PBEsol+D3(BJ) predicts that Sr2Zn4AlGaGe2 [Amm2] has a N(E) within ~0.2 eV of EF of 0.245 states/eV per atom.

r2SCAN gives intermetallic Ta₃Cr₅ [P4/mmm] a N(E) within ~0.2 eV of EF of 0.589 states/eV per atom.

vdW-DF3-opt1 gives Au3SF2 [Immm] (+1.6% uniaxial strain along [100]) a N(E) within ~0.2 eV of EF of 0.251 states/eV per atom, an energy relative to the unstrained structure of 0.836 meV atom⁻¹ and a uniaxial stress (tension positive) of 1.083 GPa.

LDA gives Pd2Cu2Zn [I4/mmm] a N(E) within ~0.2 eV of EF of 0.235 states/eV per atom.